[PBE+D4] BiSb3Se2TeS3 (Cm): mixing enthalpy with respect to Cm BiSb3Se2Te4 and Cm BiSb3Se2S4 = 41.57 meV/atom